Compound, Space group, Method, Crystal density [g/cc], Decomposition energy ΔEd (compound minus competing phases) [meV per atom], Atomisation energy per atom [eV per atom]
strontium calcium magnesium telluride Sr4Ca5MgTe10, R-3m, r2SCAN meta-GGA, 4.54, 24, 3.96
Ag2AlBSe4, I-4, r2SCAN meta-GGA, 5.42, 38, 3.63